Simulation summary

CCo₂RhZn (space group P4/mmm) by DFT-PBEsol => electronic density of states near the Fermi level (within about 0.2 eV) 0.731 states/eV per atom, electron spin polarization in an energy window around EF -58.49 %, maximum atom-resolved spin moment 0.507 μ_B, magnetocrystalline anisotropy K per atom (K > 0 for an easy axis) -0.029 meV/atom, magnetocrystalline anisotropy energy per unit volume (positive values favor an easy axis) -0.425 MJ/m³, local orbital moment on the most magnetic species 0.001 μ_B
S₂TaTe₂Ti (space group P3m1), using the ZrTaS₂Te₂ cell parameters by rev-vdW-DF2 => electronic density of states near the Fermi level (within about 0.2 eV) 0.662 states/eV per atom